Calculated properties

Q: What does r2SCAN give for Au2Pd7 [P-31m]?
A: The EFG V_zz (Au) is 1.38 ×10²¹ V/m², the Au-site field-gradient asymmetry parameter is 0.00, the absolute value of eQV_zz/h at the gold nucleus is 18.3 MHz and the highest NQR transition frequency for Au is 9.15 MHz.

Q: What does r2SCAN give for Ga3Ir2Sr [Cmcm]?
A: The EFG V_zz (Ir) is -21.6 ×10²¹ V/m² and the Ir-site field-gradient asymmetry parameter is 0.13.

Task: estimate the r2SCAN result for Ga2Pt9Hf [P4/mmm].
Answer: EFG V_zz (Hf) -0.45 ×10²¹ V/m², absolute value of eQV_zz/h at the hafnium nucleus 36.4 MHz and highest NQR transition frequency for Hf 7.80 MHz

Q: What does r2SCAN give for AgIrY3 [Fmmm]?
A: The EFG V_zz (Ir) is 6.44 ×10²¹ V/m², the Ir-site field-gradient asymmetry parameter is 0.79, the absolute value of eQV_zz/h at the iridium nucleus is 127 MHz and the highest NQR transition frequency for Ir is 69.8 MHz.

Q: What does r2SCAN give for AlInCu2Pt2Zr2 [P-4m2]?
A: The EFG V_zz (Pt) is 6.33 ×10²¹ V/m² and the Pt-site field-gradient asymmetry parameter is 0.69.

Task: estimate the r2SCAN result for Au4Ag4Ca [I4/mmm].
Answer: EFG V_zz (Au) 6.93 ×10²¹ V/m², Au-site field-gradient asymmetry parameter 0.71, absolute value of eQV_zz/h at the gold nucleus 91.7 MHz and highest NQR transition frequency for Au 49.5 MHz

Task: estimate the r2SCAN result for La2IrZn3 [Cm].
Answer: EFG V_zz (Ir) 27.3 ×10²¹ V/m², Ir-site field-gradient asymmetry parameter 0.73, absolute value of eQV_zz/h at the iridium nucleus 539 MHz and highest NQR transition frequency for Ir 292 MHz

Task: estimate the r2SCAN result for Ca5Au3 [P63/mcm].
Answer: EFG V_zz (Au) 7.71 ×10²¹ V/m², Au-site field-gradient asymmetry parameter 0.19, absolute value of eQV_zz/h at the gold nucleus 102 MHz and highest NQR transition frequency for Au 51.3 MHz

Q: What does r2SCAN give for Au2AgMg8 [C2/m]?
A: The EFG V_zz (Au) is 11.0 ×10²¹ V/m², the Au-site field-gradient asymmetry parameter is 0.15, the absolute value of eQV_zz/h at the gold nucleus is 146 MHz and the highest NQR transition frequency for Au is 73.2 MHz.

Q: What does r2SCAN give for InPtRhSc [I-4m2]?
A: The EFG V_zz (Pt) is 8.57 ×10²¹ V/m² and the Pt-site field-gradient asymmetry parameter is 0.00.

Task: estimate the r2SCAN result for CoMg14Sb [P-6m2].
Answer: EFG V_zz (Co) -2.84 ×10²¹ V/m², Co-site field-gradient asymmetry parameter 0.12, absolute value of eQV_zz/h at the cobalt nucleus 28.9 MHz, highest NQR transition frequency for Co 6.18 MHz, EFG V_zz (Sb) 6.85 ×10²¹ V/m² and Sb-site field-gradient asymmetry parameter 0.01

Q: What does r2SCAN give for AuNb4C2Sb [P-6m2]?
A: The EFG V_zz (Au) is -36.5 ×10²¹ V/m², the Au-site field-gradient asymmetry parameter is 0.00, the absolute value of eQV_zz/h at the gold nucleus is 483 MHz, the highest NQR transition frequency for Au is 242 MHz and the EFG V_zz (C) is 0.01 ×10²¹ V/m².

Task: estimate the r2SCAN result for Sn2PtRhBa [P4/nmm].
Answer: EFG V_zz (Pt) -5.71 ×10²¹ V/m² and Pt-site field-gradient asymmetry parameter 0.00

Q: What does r2SCAN give for Ga2Au2HfBa [P-6m2]?
A: The EFG V_zz (Hf) is 5.51 ×10²¹ V/m².

Task: estimate the r²SCAN+rVV10 result for OsOF5 [Pnma].
Answer: EFG V_zz (Os) -3.96 ×10²¹ V/m², Os-site field-gradient asymmetry parameter 0.07, absolute value of eQV_zz/h at the osmium nucleus 82.3 MHz and highest NQR transition frequency for Os 41.2 MHz

Task: estimate the r2SCAN result for ReRh2Pt2 [I4/mmm].
Answer: EFG V_zz (Re) 0.21 ×10²¹ V/m², absolute value of eQV_zz/h at the rhenium nucleus 9.90 MHz and highest NQR transition frequency for Re 2.97 MHz

Task: estimate the r²SCAN+rVV10 result for Y2PtTe [R-3m].
Answer: EFG V_zz (Pt) 4.82 ×10²¹ V/m² and Pt-site field-gradient asymmetry parameter 0.00

Task: estimate the r2SCAN result for IrK4O4 [C2/m].
Answer: EFG V_zz (Ir) 55.1 ×10²¹ V/m², Ir-site field-gradient asymmetry parameter 0.01, absolute value of eQV_zz/h at the iridium nucleus 1088 MHz and highest NQR transition frequency for Ir 544 MHz

Q: What does r2SCAN give for AlPt2Ca [Pmmn]?
A: The EFG V_zz (Pt) is 22.1 ×10²¹ V/m² and the Pt-site field-gradient asymmetry parameter is 0.52.

Task: estimate the r2SCAN result for La3PtSn3 [C2/m].
Answer: EFG V_zz (Pt) 13.6 ×10²¹ V/m² and Pt-site field-gradient asymmetry parameter 0.45

Task: estimate the r2SCAN result for In3Ir2Ti2Hf [Amm2].
Answer: EFG V_zz (Ir) 15.2 ×10²¹ V/m², Ir-site field-gradient asymmetry parameter 0.34, absolute value of eQV_zz/h at the iridium nucleus 299 MHz and highest NQR transition frequency for Ir 152 MHz

Task: estimate the r2SCAN result for Au8Pd3Mn4 [P4/mmm].
Answer: EFG V_zz (Au) 11.9 ×10²¹ V/m², Au-site field-gradient asymmetry parameter 0.11, absolute value of eQV_zz/h at the gold nucleus 157 MHz and highest NQR transition frequency for Au 78.6 MHz

Task: estimate the r2SCAN result for IrRuLaB2 [I-4m2].
Answer: EFG V_zz (Ir) 42.0 ×10²¹ V/m², Ir-site field-gradient asymmetry parameter 0.00, absolute value of eQV_zz/h at the iridium nucleus 829 MHz and highest NQR transition frequency for Ir 415 MHz

Task: estimate the r2SCAN result for Y3Au [Cmcm].
Answer: EFG V_zz (Au) 33.6 ×10²¹ V/m², Au-site field-gradient asymmetry parameter 0.24, absolute value of eQV_zz/h at the gold nucleus 445 MHz and highest NQR transition frequency for Au 225 MHz

Q: What does r2SCAN give for ZnAu2Sb [R-3m]?
A: The EFG V_zz (Au) is 3.78 ×10²¹ V/m², the Au-site field-gradient asymmetry parameter is 0.00, the absolute value of eQV_zz/h at the gold nucleus is 50.0 MHz and the highest NQR transition frequency for Au is 25.0 MHz.

Task: estimate the r2SCAN result for Mn3Pd2Au3 [P-62m].
Answer: EFG V_zz (Au) -7.10 ×10²¹ V/m², Au-site field-gradient asymmetry parameter 0.03, absolute value of eQV_zz/h at the gold nucleus 94.0 MHz and highest NQR transition frequency for Au 47.0 MHz

Task: estimate the r2SCAN result for HfHg3Se2F6 [P-3m1].
Answer: EFG V_zz (Hg) -57.5 ×10²¹ V/m², Hg-site field-gradient asymmetry parameter 0.20, absolute value of eQV_zz/h at the mercury nucleus 538 MHz, highest NQR transition frequency for Hg 271 MHz and EFG V_zz (Hf) 5.23 ×10²¹ V/m²

Q: What does r2SCAN give for Al7Au3Ce [R-3c]?
A: The EFG V_zz (Au) is -7.10 ×10²¹ V/m², the Au-site field-gradient asymmetry parameter is 0.68, the absolute value of eQV_zz/h at the gold nucleus is 93.9 MHz and the highest NQR transition frequency for Au is 50.4 MHz.

Task: estimate the r2SCAN result for Au6Pd12Ni [R-3].
Answer: EFG V_zz (Ni) -1.07 ×10²¹ V/m², Ni-site field-gradient asymmetry parameter 0.00, absolute value of eQV_zz/h at the nickel nucleus 4.19 MHz, highest NQR transition frequency for Ni 2.10 MHz, EFG V_zz (Au) -1.13 ×10²¹ V/m² and Au-site field-gradient asymmetry parameter 0.32

Q: What does r2SCAN give for PtGe [P6_3/mmc]?
A: The EFG V_zz (Pt) is -14.5 ×10²¹ V/m² and the Pt-site field-gradient asymmetry parameter is 0.00.

Task: estimate the r2SCAN result for LaNi2Pt3 [P6/mmm].
Answer: EFG V_zz (Pt) -24.6 ×10²¹ V/m² and Pt-site field-gradient asymmetry parameter 0.44

Task: estimate the r2SCAN result for Cs3NaHg2H8 [P-3m1].
Answer: EFG V_zz (Hg) -21.1 ×10²¹ V/m² and Hg-site field-gradient asymmetry parameter 0.00